crystal; space group; case; theory; magnetic ions' share of the states at the poorer edge of the gap by DMFT, taken as 0 if there is no gap or a wide band sets it [%]
Pd7RhSe4S4; P-4; double counting: fixed, bands: pbesol, kelvin: 600; PBEsol+DMFT at 600 K with a fixed double counting; 0.00